Computed values

Calculations on GaGeSe (R-3m, rhombohedral) with HSE06 with spin-orbit coupling where it matters, averaged at 300 K, over all directions yield a mean hole mass in HSE06 of 0.32 mₑ.
With HSE06 with spin-orbit coupling where it matters, averaged at 300 K, over all directions, we obtain for In₃AsP₂ (Imm2, orthorhombic) (carriers: holes) a mean hole mass in HSE06 of 0.455 mₑ.
With HSE06 with spin-orbit coupling where it matters, averaged at 300 K, over all directions, we obtain for Ti₈O₁₃ (titanium oxide) (R-3, rhombohedral) a mean hole mass in HSE06 of 0.83 mₑ.
With HSE06 with spin-orbit coupling where it matters, averaged at 300 K, over all directions, we obtain for K₄BeP₂ (potassium beryllium phosphide) (R-3m, rhombohedral) a mean hole mass in HSE06 of 4.56 mₑ.